Computed values

Ag$_2$Bi [#191] by GGA-PBEsol -> E$_{form}$ 0.15 eV/atom